Cs₄Th₃PuS₈ [R-3m]; r2SCAN+rVV10; first-neighbor distance r(Th–S): 2.83 Å; first-neighbor distance r(Pu–S): 2.87 Å; first-neighbor distance r(Cs–S): 3.45 Å
SrRuZn₃ [C2/m]; r²SCAN; minimum Zn–Zn interatomic distance: 2.47 Å; first-neighbor distance r(Ru–Zn): 2.50 Å; first-neighbor distance r(Sr–Zn): 3.19 Å
MgTaB₄ [Immm]; r²SCAN; minimum B–B interatomic distance: 1.76 Å; first-neighbor distance r(Mg–B): 2.44 Å; first-neighbor distance r(Ta–B): 2.45 Å
C₇H₁₀N₂O₆ [C2/c]; r2SCAN+rVV10; first-neighbor distance r(H–N): 1.02 Å; first-neighbor distance r(H–O): 1.02 Å; first-neighbor distance r(C–H): 1.09 Å; first-neighbor distance r(C–O): 1.22 Å